Computed values

Calculations on the aqueous-phase reaction of OH⁻ with SiF3-Si(OH)3 (Si cluster model) that breaks the Si-Si bond (3 additional explicit water molecules, 1 M etchant, associative mechanism) with r2SCAN-D4/SMD//B3LYP-D4 (remark: this method missed its lab check) yield a free energy of the pre-reaction complex with respect to the isolated reactants at 25 °C of -38.9 kJ mol⁻¹, a free energy of TS1 with respect to the isolated reactants at 25 °C (Si–O formation with 2 H transfers) of -28.9 kJ mol⁻¹, a ΔG of the adduct intermediate with respect to the separate reactants at 25 °C of -75.7 kJ mol⁻¹, a Gibbs energy ΔG of the second TS (silicon–silicon bond cleavage and hydrogen transfer) relative to the separate reactants at 25 °C of 19.8 kJ mol⁻¹ and a Gibbs free energy change from the separated reactants to the product complex at 25 °C of -209.3 kJ mol⁻¹.
With PBE0-D3(BJ)/SMD//B3LYP-D4, we obtain for aqueous scission of the Si-Si bond in SiH2-Si by water, assisted by H3PO4, on the edge of a 10-atom silicon cage terminated with H, a cluster model of Si (100) (extra explicit H2O: 3, etchant: 1 mol/L, pathway: direct, no adduct) (remark: this method missed its lab check) a free energy of the pre-reaction complex with respect to the isolated reactants at 25 °C of 33.1 kJ mol⁻¹, a relative Gibbs energy of transition state 1 with respect to the separated reactants, Si-O bond forming, Si-Si bond breaking and 2 H transfers, at 25 °C of 125.0 kJ mol⁻¹, a Gibbs free energy change from the separated reactants to the bond-cleaved intermediate bearing a new group on the central atom at 25 °C of 112.1 kJ mol⁻¹, a G(TS2, 2 H transfers) − G(separated reactants) at 25 °C of 119.6 kJ mol⁻¹ and a Gibbs free energy change from the separated reactants to the product complex at 25 °C of -1.3 kJ mol⁻¹.
Calculations on the aqueous cleavage of the Si-O bond of Si(OH)2F-OSi(OH)3 (a cluster model of SiO2) by acid hydrolysis with H3O⁺ (no further explicit waters, etchant at 1 mol/L, associative path) with r2SCAN-D4/SMD//B3LYP-D4 (remark: this method missed its lab check; with so few waters the separated reactants lie too high, so the etchant seems too reactive) yield a free energy of the pre-reaction complex with respect to the isolated reactants at 25 °C of -13.6 kJ mol⁻¹, a G_rel of the Si–O bond-forming, H-transfer transition state TS1 (25 °C, zero at separated reactants) of 85.9 kJ mol⁻¹, a ΔG of the adduct intermediate with respect to the separate reactants at 25 °C of 56.8 kJ mol⁻¹, a ΔG(TS2, Si–O cleavage + H transfer) vs. separated reactants at 25 °C of 69.7 kJ mol⁻¹ and a Gibbs free energy change from the separated reactants to the product complex at 25 °C of 35.0 kJ mol⁻¹.
Calculations on the aqueous cleavage of the Ge-H bond of GeH3-H by F⁻ with NH4⁺ (explicit solvation by 3 extra waters, 1 molar etchant in preassociated form, direct channel, not via an adduct) with r2SCAN-D4/SMD//B3LYP-D4 (remark: this method missed its lab check) yield a free energy of the pre-reaction complex with respect to the isolated reactants at 25 °C of 29.2 kJ mol⁻¹, a ΔG‡ vs. separated reactants (Ge–F formation, Ge–H cleavage, H transfer, 25 °C) of 134.6 kJ mol⁻¹ and a Gibbs free energy change from the separated reactants to the product complex at 25 °C of 41.1 kJ mol⁻¹.
With PBE0-D3(BJ)/SMD//B3LYP-D4, we obtain for the aqueous cleavage of the B-O bond of B(OH)2-OSi(OH)3 (a cluster model of borosilicate glass) by HF (4 further explicit waters, etchant at 1 mol/L, associative path) (remark: this method missed its lab check) a free energy of the pre-reaction complex with respect to the isolated reactants at 25 °C of 13.5 kJ mol⁻¹, a ΔG of TS1 for B-F bond formation at 25 °C with respect to the separate reactants of 48.2 kJ mol⁻¹, a ΔG of the first intermediate (adduct) vs. separated reactants at 25 °C of 16.5 kJ mol⁻¹, a Gibbs free energy of the second transition state (H transfer) relative to the separated reactants at 25 °C of 30.6 kJ mol⁻¹, a G(INT2, adduct) − G(separated reactants) at 25 °C of 31.6 kJ mol⁻¹ and a free energy of the third transition state (B-O bond breaking) with respect to the isolated reactants at 25 °C of 40.9 kJ mol⁻¹.
Calculations on the aqueous cleavage of the In-O bond of InF2(H2O)-OIn(OH)2(H2O) (a cluster model of In2O3) by HF2⁻ (3 further explicit waters, etchant at 1 mol/L, a path on which the metal first binds the new group) with ωB97M-V/SMD//B3LYP-D4 (remark: this method missed its lab check; includes the metal's uptake of water; the metal may hold too few waters; forms with a further bridge, which can be much lower, were left out) yield a free energy of the pre-reaction complex with respect to the isolated reactants at 25 °C of -82.5 kJ mol⁻¹, a ΔG of TS1 for In-F bond formation at 25 °C with respect to the separate reactants of -51.6 kJ mol⁻¹, a ΔG‡(TS2) with respect to the separated reactants for In–F bond formation at 25 °C of -63.7 kJ mol⁻¹ and a third-intermediate free energy relative to infinitely separated reactants (non-water ligand added to the metal, bond still intact, T = 25 °C) of -60.6 kJ mol⁻¹.
With LC-ωPBE-D3(BJ)/SMD//B3LYP-D4, we obtain for the aqueous cleavage of the Si-O bond of Si(CH3)2-O in the ring Si(CH3)2O(SiH2O)3 (a cluster model of a low-k organosilicate) by HF with H3O⁺ (explicit solvation by 3 extra waters, 1 molar etchant in preassociated form, direct channel, not via an adduct) (remark: this method missed its lab check) a free energy of the pre-reaction complex with respect to the isolated reactants at 25 °C of 30.1 kJ mol⁻¹, a free energy of activation for Si–F bond formation with Si–O bond cleavage and 3 hydrogen transfers at 25 °C, measured from the isolated reactants of 90.0 kJ mol⁻¹ and a Gibbs free energy change from the separated reactants to the product complex at 25 °C of 19.3 kJ mol⁻¹.
Calculations on hydrolysis of the Ge–Si bond in the SiGe cluster model Ge(SiH3)(OH)2-SiH3 by H2O in aqueous solution (no additional explicit H2O molecules, 1 mol/L etchant, direct route without an adduct) with DLPNO-CCSD(T)/CBS//B3LYP-D4 plus ωB97M-V/SMD solvation (remark: this method missed its lab check) yield a free energy of the pre-reaction complex with respect to the isolated reactants at 25 °C of 12.0 kJ mol⁻¹, a G(TS) − G(separated reactants) at 25 °C for forming Ge-O, breaking Ge-Si and transferring H of 195.2 kJ mol⁻¹ and a Gibbs free energy change from the separated reactants to the product complex at 25 °C of -10.2 kJ mol⁻¹.
Calculations on the aqueous cleavage of the Si-Si bond of Si(OH)2-Si on an edge of a ten-atom cage cut from silicon and capped with H, as on a (100) face (a cluster model of silicon) by acid hydrolysis with H3O⁺ (extra explicit H2O: 3, etchant: 1 mol/L, pathway: direct, no adduct) with ωB97M-V/SMD//B3LYP-D4 (remark: this method missed its lab check; probably too high, as the hydronium must stay beside the bond) yield a free energy of the pre-reaction complex with respect to the isolated reactants at 25 °C of 32.9 kJ mol⁻¹, a G_TS1 − ΣG(isolated reactants) at 25 °C (forming Si–O and breaking Si–Si with H transfer) of 120.3 kJ mol⁻¹, a Gibbs free energy change from the separated reactants to the bond-cleaved intermediate bearing a new group on the central atom at 25 °C of 116.0 kJ mol⁻¹ and a Gibbs free energy change from the separated reactants to the product complex at 25 °C of -51.9 kJ mol⁻¹.
Calculations on F⁻ attack on a Ga(OH)F(H2O)-NHGa(OH)2(H2O) cluster representing GaN with Ga–N bond rupture in aqueous medium (3 added explicit waters, c(etchant) = 1 mol/L, via initial addition of the new group to the metal) with PBE0-D3(BJ)/SMD//B3LYP-D4 (remark: this method missed its lab check; includes the metal's uptake of water; the metal may hold too few waters; forms with a further bridge, which can be much lower, were left out) yield a free energy of the pre-reaction complex with respect to the isolated reactants at 25 °C of 3.1 kJ mol⁻¹, a ΔG of TS1 for Ga-F bond formation at 25 °C with respect to the separate reactants of 21.4 kJ mol⁻¹, a ΔG(INT) relative to isolated reactants (bond unbroken, new metal-bound group other than H₂O, T = 25 °C) of -9.6 kJ mol⁻¹, a free energy of the second transition state (Ga–N bond breaking) relative to the isolated reactants at 25 °C of 44.9 kJ mol⁻¹ and a Gibbs free energy change from the separated reactants to the product complex at 25 °C of -25.5 kJ mol⁻¹.
Calculations on the cleavage of the Y–O bond by H2O2 (O–O bond retained) in water for the YCl2(H2O)-OY(OH)2(H2O) cluster model of Y2O3 (3 added explicit waters, c(etchant) = 1 mol/L, via initial addition of the new group to the metal) with ωB97M-V/C-PCM//B3LYP-D4 (remark: this method missed its lab check; includes the metal's uptake of water; the metal may hold too few waters; forms with a further bridge, which can be much lower, were left out) yield a free energy of the pre-reaction complex with respect to the isolated reactants at 25 °C of -136.0 kJ mol⁻¹, a ΔG of TS1 for Y-O bond formation at 25 °C with respect to the separate reactants of -143.4 kJ mol⁻¹, a Gibbs energy of the 2nd intermediate with respect to the infinitely separated reactants at 25 °C (bond retained, new group other than water coordinated to the metal) of -192.4 kJ mol⁻¹, a Gibbs free energy of TS3 (Y-O bond cleavage and H transfer) relative to the separated reactants at 25 °C of -133.4 kJ mol⁻¹ and a Gibbs free energy change from the separated reactants to the product complex at 25 °C of -145.4 kJ mol⁻¹.
Calculations on the oxalic-acid wet-etch step cleaving the In-O bond of In(OH)2(H2O)-OIn(OH)2(H2O), a cluster representing In2O3, in water (3 added explicit waters, c(etchant) = 1 mol/L, via initial addition of the new group to the metal) with ωB97M-V/C-PCM//B3LYP-D4 (remark: this method missed its lab check; includes the metal's uptake of water; the metal may hold too few waters; forms with a further bridge, which can be much lower, were left out) yield a free energy of the pre-reaction complex with respect to the isolated reactants at 25 °C of -105.6 kJ mol⁻¹, a ΔG of TS1 for In-O bond formation at 25 °C with respect to the separate reactants of -85.7 kJ mol⁻¹, a ΔG‡(TS2) with respect to the separated reactants for In–O bond formation at 25 °C of -115.5 kJ mol⁻¹, a Gibbs energy of the 2nd intermediate with respect to the infinitely separated reactants at 25 °C (bond retained, new group other than water coordinated to the metal) of -168.5 kJ mol⁻¹ and a free energy of the third transition state (In-O bond breaking) with respect to the isolated reactants at 25 °C of -112.2 kJ mol⁻¹.